{"formula": "Ni-Hg compound NiHg4", "sg": "Im-3m", "case": "r²SCAN geometry", "xc": "LAK + Boltzmann transport with a constant mean free path", "remark": "the same calculation in r2SCAN missed its lab check", "ordinary Hall effect (OHE) coefficient at 295 K (weak field, negative for electrons) [×10⁻¹⁰ m³/C]": 7.54}
{"formula": "Mn at the bcc Mo Σ19 (116)[1-10] symmetric tilt boundary", "case": "ground-state solute position, one solute per 0.61 nm² of boundary", "xc": "DFT (r2SCAN)", "d_min(Mn-Mo) at the Mn solute [Å]": 2.47, "q_Bader of the Mn solute [e]": -0.21, "μ_Hirshfeld(Mn solute) [μB]": 2.24, "V_Voronoi of the Mn solute [Å³]": 13.8}
{"formula": "the gas-phase reaction TeMe(NHMe) → TeMe + NHMe", "xc": "r2SCAN-D4//PBE0-D3(BJ)", "remark": "not checked against measurements; spin-orbit coupling is treated only roughly", "BDE_298 [kJ/mol]": 173.0}
{"formula": "Ba-Ru-Sn compound BaRu3Sn6", "sg": "Cmcm", "case": "r²SCAN geometry, c < a < b setting", "xc": "LAK", "ballistic-limit conductance per cross-sectional area, current crossing the (111) plane [×10¹⁵ S/m²]": 0.282}
{"formula": "Ta(NH2)F4(ads) → Ta(NH2)F3(ads) + F(ads) on ε-TaN(10-11) (N termination)", "xc": "optB88-vdW//rev-vdW-DF2", "remark": "the same calculation in rev-vdW-DF2 missed its lab check", "reaction barrier measured from the adsorbed reactant [eV]": 0.26}
{"formula": "SiH2(NHtBu)2 adsorbed on bare TiN(100)", "case": "molecular adsorption, coverage 0.56 nm⁻²", "xc": "vdW-DF2", "shortest bond from adsorbate Si to surface N [Å]": 1.77}
{"formula": "gas-phase reaction [CaH2]2 → 2 CaH2", "xc": "a collision-limit estimate on ωB97M-V//PBE0-D3(BJ)", "remark": "not checked against measurements", "log10(k∞,max/s⁻¹) at 200 °C": -5.8, "log10(k∞,max/s⁻¹) at 300 °C": -1.7, "log10(k∞,max/s⁻¹) at 400 °C": 1.1}
{"formula": "elemental silicon", "case": "W_i center, electrically neutral, 1x10^20 defects/cc", "xc": "HSE06 (partly with r2SCAN force constants) + T-matrix and Boltzmann transport", "remark": "the same calculation in r2SCAN missed its lab check; from a small supercell, whose images affect the defect strongly", "phononic thermal conductivity kph at 200 K [W/m-K]": 64.6, "phononic thermal conductivity kph at 400 K [W/m-K]": 40.6, "phononic thermal conductivity kph at 600 K [W/m-K]": 31.0}
{"formula": "yttrium aluminum nitride YAl3N4", "sg": "Cm", "case": "P_Al center, ordered alloy, Wyckoff position 2a, coordinated by 4 N at an average distance of 1.96 Å", "xc": "DD-RSH-CAM", "remark": "this charge state isn't settled", "d_min(P–N), q = +2 [Å]": 1.67, "phosphorus displacement from the lattice site in the +2 charge state [Å]": 0.15, "d_min(P–N), q = 0 [Å]": 1.71, "phosphorus displacement from the lattice site in the 0 charge state [Å]": 0.35, "d_min(P–N), q = -2 [Å]": 1.85, "phosphorus displacement from the lattice site in the -2 charge state [Å]": 0.51}
{"formula": "solid Ca(C2H12B2N)2(dme) (C2H12B2N has SMILES [BH3-][N+]([BH3-])(C)C)", "case": "molecular solid, P-1, 4 f.u. per primitive cell", "xc": "PBE0-D4//rev-vdW-DF2", "remark": "the same calculation in rev-vdW-DF2 missed its lab check on differences between like compounds", "ΔE_sub (static, no vibrations) [kJ/mol]": 106.1, "estimated sublimation enthalpy ΔH_sub at 298 K (static ΔE_sub − 2RT) [kJ/mol]": 101.2, "ΔE_disp (D4 part of the static sublimation energy) [kJ/mol]": 95.0}
{"formula": "Ru(0001)-(2×2) with 0.25 ML of O in hcp sites", "case": "C atom (in C2H5Zn; bonded to 2 H, C and Zn) of the adsorbed product of the step ZnEt2 → ZnEt* + Et*, surface coverage 0.99 nm⁻²", "xc": "PBEsol ΔSCF on r2SCAN+rVV10 geometries", "remark": "not checked against measurements; the product may have lower forms", "core-level C 1s binding-energy shift (relative to C bonded to 2 H, C and Zn in gaseous ZnEt2, after adding the adsorbate-free surface's work function) [eV]": -0.99}
{"formula": "clean surface of InGaZnO4 in the amorphous phase", "case": "Cl atom (bonded to Cl, and to Zn of the surface) of intact adsorbed Cl2, surface coverage 0.86 nm⁻²", "xc": "r2SCAN ΔSCF on r2SCAN+rVV10 geometries", "remark": "not checked against measurements; one small patch, and a learned potential made the glass; partly dissociated, with a bond stretched by over 18%; at best metastable, as a reacted form is lower", "Cl 2p3/2 core-electron binding energy shift (ΔCEBE) relative to Cl bound to Cl in an isolated Cl2 molecule [eV]": -3.33, "Cl 2p3/2 initial-state shift vs Cl bound to Cl in gaseous Cl2 [eV]": -0.73, "ΔBE_final-state(Cl 2p3/2) relative to Cl bonded to Cl in Cl2(g) [eV]": -2.60}